Computed values

Task: estimate the PBEsol ΔSCF on HSE06 geometries result for a Zr atom (bonded to 1 H at 2.00 Å and 6 O at 2.05 to 2.21 Å; bonded to the added H; 1.6 Å into the orthorhombic Hf0.5Zr0.5O2 from the interface) at an O vacancy with added H (charge +1; 0.8 Å into the orthorhombic Hf0.5Zr0.5O2 from the interface) in a stack of (100)-oriented orthorhombic Hf0.5Zr0.5O2 on amorphous SiO2 (remark: atoms' shifts narrowly missed their lab check; one small model of the interface; the alloy is an ordered stand-in).
Answer: core-level Zr 3d binding-energy shift (relative to the mean line inside the orthorhombic Hf0.5Zr0.5O2 without the defect) 0.18 eV, initial-state part of the Zr 3d shift (relative to the mean line inside the orthorhombic Hf0.5Zr0.5O2 without the defect) 0.20 eV and final-state (screening) part of the Zr 3d shift (relative to the mean line inside the orthorhombic Hf0.5Zr0.5O2 without the defect) -0.02 eV

Task: estimate the PBEsol ΔSCF on r2SCAN geometries result for the Ga–vacancy complex (GaZr–VO) in monoclinic ZrO2 (charge -3, on the O site with 3 Zr at 2.05 to 2.16 Å, atom: Zr with 6 O at 2.08 to 2.24 Å and 1 Ga at 2.75 Å, 2.1 Å from the defect) (remark: such values missed their lab check, which had only other elements).
Answer: core-level Zr 3d binding-energy shift (relative to the perfect crystal) -1.79 eV